Simulation summary

According to rev-vdW-DF2, atomic boron occupying a subsurface interstice of aluminum/nickel-terminated NiAl(110) (energetically most favourable site 2.15–4.3 Å into the slab, at 1.4 B atoms per square nanometre) (remark: a whole plane shifted sideways, so it may depend on the slab's size) has a signed vertical distance of B above the clean slab's top atoms of -2.56 angstrom, a shortest d(B–Ni) of 1.91 angstrom, a shortest d(B–Al) of 2.06 angstrom and a Bader charge on B of -1.43 e.